First-principles data

Within HSE06, AgZn2GaO4 (I-42m, #121) is found to have a calculated energy band gap of 1.65 eV.